Simulation summary

compound; case; theory; remark; result
m-hafnium oxide; Cu_i–Zr_Hf, charge 0, spin 1/2, about C1 symmetry, nucleus: Hf with 7 O at 2.07 to 2.27 Å and 1 Cu at 2.72 Å, 3.39 Å from the atom with the most spin; PBEsol on HSE06 geometries; "hardly checked against measurements for such a metal; this charge is never the stable one; the isotropic part lacks core polarization"; "isotropic component of the ¹⁷⁷Hf hyperfine tensor -5.01 MHz; ¹⁷⁷Hf anisotropic hyperfine parameter b (A∥ = a + 2b) 2.54 MHz"
Si (silicon); Ni_i–Sn_Si, spin magnetic moments of 1 and 0 μB in charge states +1 and 0, respectively; HISS; "the pair isn't bound at some charges; this method missed its lab check"; "(1+/0) charge transition level above the VBM 0.40 eV; donor ionization energy (1+/0) 1.02 eV"